r²SCAN+rVV10 gives the TiO2 (101) (rutile structure)/Sn (100) interface (remark: this method failed a lab check: a work of adhesion's change between two substrates) a work of separation of 0.490 J/m^2, an effective work of adhesion min(W_sep, 2γ_metal) of 0.494 J/m^2 and a wetting angle θ of 99.7 °. r²SCAN+rVV10 predicts that a full-Heusler Co2MnSn (100)/cubic TiN (100) stack has a work of separation of 4.49 J/m^2, a shortest interatomic distance across the interface of 1.88 Å and a Φ(Co2MnSn) − Φ(TiN) of 1.49 eV. r²SCAN+rVV10 gives a tetragonal AlGaAs2 (112) [zincblende (110)]/hexagonal MoSe2 (0001) stack a work of separation of 0.257 J/m^2, a shortest interatomic distance across the interface of 3.51 Å and a potential step due to the interface dipole of -0.0333 eV. r²SCAN+rVV10 gives an orthorhombic PdSe2 (001)/cubic GaAs (110) stack a work of separation of 0.355 J/m^2, a shortest interatomic distance across the interface of 2.88 Å and a potential step due to the interface dipole of -0.189 eV. r²SCAN+rVV10 predicts that a cubic SrS (100)/chalcopyrite-type ZnSnSb2 (100) stack, coincidence cell 3 has a work of separation of 0.186 J/m^2, a shortest interatomic distance across the interface of 3.50 Å and a potential step due to the interface dipole of -0.322 eV. r²SCAN+rVV10 gives a trigonal Ag2BaS2 (0001)/cubic SrTiO3 (110) stack a work of separation of 0.620 J/m^2, a shortest interatomic distance across the interface of 2.27 Å and a potential step due to the interface dipole of 0.183 eV. r²SCAN+rVV10 predicts that a hexagonal Mg (0001)/cubic BaF2 (111) stack (remark: this method failed a lab check: work of separation) has a work of separation of 0.353 J/m^2. r²SCAN+rVV10 predicts that P-3m1 Ta2C(0001) on P4/nmm AgLaOS(001) (remark: this method failed a lab check: work of separation) has a work of separation of 2.56 J/m^2. r²SCAN+rVV10 gives a cubic TiC (100)/tetragonal TaO2 (110) stack a work of separation of 1.90 J/m^2, a shortest interatomic distance across the interface of 2.06 Å and a Φ(TiC) − Φ(TaO2) of 0.917 eV. r²SCAN+rVV10 gives a rhombohedral Ge4As2Te7 (0001)/hexagonal PbI2 (0001) [4H polytype] stack, coincidence cell 2 a work of separation of 0.196 J/m^2, a shortest interatomic distance across the interface of 3.83 Å and a potential step due to the interface dipole of 0.00699 eV. r²SCAN+rVV10 predicts that a tetragonal HfSiS (001)/orthorhombic GeSe (001) stack (remark: this method failed a lab check: work of separation) has a work of separation of 0.337 J/m^2. r²SCAN+rVV10 predicts that a cubic ZnTe (110)/trigonal BaZnO2 (10-10) stack, coincidence cell 2 has a work of separation of 1.02 J/m^2, a shortest interatomic distance across the interface of 1.87 Å and a potential step due to the interface dipole of 1.53 eV.